Sr2NiIrGa4 (space group Amm2); r2SCAN; nearest neighbours (Ni–Ga): 2.45 Å; nearest neighbours (Ir–Ga): 2.55 Å; nearest neighbours (Sr–Ni): 3.02 Å; nearest neighbours (Sr–Ir): 3.06 Å
Cd(SH)I (space group Pmn2₁); r2SCAN+rVV10; nearest neighbours (H–S): 1.35 Å; nearest neighbours (Cd–S): 2.66 Å; nearest neighbours (H–I): 2.78 Å
RbNaCd₂Cl₆ (space group C2/c); r2SCAN+rVV10; nearest neighbours (Cd–Cl): 2.41 Å; nearest neighbours (Na–Cl): 2.69 Å; nearest neighbours (Rb–Cl): 3.15 Å
La5Fe2 (space group C2/c); r2SCAN; nearest neighbours (La–Fe): 2.53 Å
Ti2Pd3Ag (space group P4mm); r2SCAN; nearest neighbours (Ti–Pd): 2.62 Å; nearest neighbours (Pd–Ag): 2.78 Å
Ag2MgAsSe4 (space group I-4); r2SCAN+rVV10; nearest neighbours (As–Se): 2.48 Å; nearest neighbours (Mg–Se): 2.57 Å; nearest neighbours (Ag–Se): 2.62 Å
Hf₄PdCu (space group Cmmm); r2SCAN; nearest neighbours (Hf–Cu): 2.86 Å; nearest neighbours (Hf–Pd): 2.86 Å
Sr₅Ca₂Bi₅ (space group C2/m); r2SCAN+rVV10; nearest neighbours (Ca–Bi): 3.12 Å; nearest neighbours (Sr–Bi): 3.32 Å
Ag₃TeS₃Br (space group R3m); r2SCAN+rVV10; nearest neighbours (Te–S): 2.39 Å; nearest neighbours (Ag–S): 2.52 Å; nearest neighbours (Ag–Br): 2.77 Å
HfTiRh (space group P4/nmm); r2SCAN; nearest neighbours (Ti–Rh): 2.68 Å; nearest neighbours (Hf–Rh): 2.83 Å
TiAuZn (space group P6₃/mmc); r2SCAN; nearest neighbours (Au–Zn): 2.56 Å; nearest neighbours (Ti–Ti): 2.79 Å
Th2Zn17-type Gd₂Co₁₇; r2SCAN; nearest neighbours (Co–Co): 2.28 Å; nearest neighbours (Gd–Co): 2.96 Å
Zr₂FeIr₃ (space group R3̄m); r2SCAN; nearest neighbours (Fe–Ir): 2.51 Å; nearest neighbours (Zr–Ir): 2.90 Å
CaIrCu (space group Imma); r2SCAN; nearest neighbours (Cu–Cu): 2.60 Å; nearest neighbours (Ir–Cu): 2.63 Å; nearest neighbours (Ca–Ir): 3.06 Å
Ba2Sb2S5 (space group Ima2); r2SCAN+rVV10; nearest neighbours (Sb–S): 2.38 Å; nearest neighbours (Ba–S): 3.06 Å
Rb3Ce2MgS6 (space group C2/m); r2SCAN+rVV10; nearest neighbours (Mg–S): 2.72 Å; nearest neighbours (Ce–S): 2.79 Å; nearest neighbours (Rb–S): 3.30 Å
TiCu4Zn (space group F-43m); r2SCAN; nearest neighbours (Cu–Cu): 2.38 Å; nearest neighbours (Cu–Zn): 2.80 Å; nearest neighbours (Ti–Cu): 2.80 Å
C₁₂H₄CoS₁₂ (space group P1̄); r2SCAN+rVV10; nearest neighbours (C–H): 1.08 Å; nearest neighbours (C–C): 1.34 Å; nearest neighbours (C–S): 1.71 Å; nearest neighbours (Co–S): 2.20 Å
Sr₂Pd₆SiB (space group R3̄m); r2SCAN; nearest neighbours (Pd–B): 2.12 Å; nearest neighbours (Pd–Si): 2.48 Å; nearest neighbours (Sr–Pd): 3.10 Å
K₃Os₂P₃ (space group P2₁/m); r2SCAN; nearest neighbours (Os–P): 2.27 Å; nearest neighbours (K–P): 3.09 Å
Fr2LiEuI6 (space group Fm-3m); r2SCAN+rVV10; nearest neighbours (Li–I): 2.92 Å; nearest neighbours (Eu–I): 3.08 Å; nearest neighbours (Fr–I): 4.24 Å
Sc₃Au₄Zn₂ (space group Amm2); r2SCAN; nearest neighbours (Au–Zn): 2.61 Å; nearest neighbours (Au–Au): 2.84 Å; nearest neighbours (Sc–Au): 2.85 Å
CeRu₄Sb₁₂ (space group Im3̄); r2SCAN; nearest neighbours (Ru–Sb): 2.63 Å; nearest neighbours (Ce–Sb): 3.50 Å
SrCa₇Mn₇TiO₂₃ (space group P1); r2SCAN+U; nearest neighbours (Ti–O): 1.74 Å; nearest neighbours (Mn–O): 1.90 Å; nearest neighbours (Ca–O): 2.30 Å; nearest neighbours (Sr–O): 2.42 Å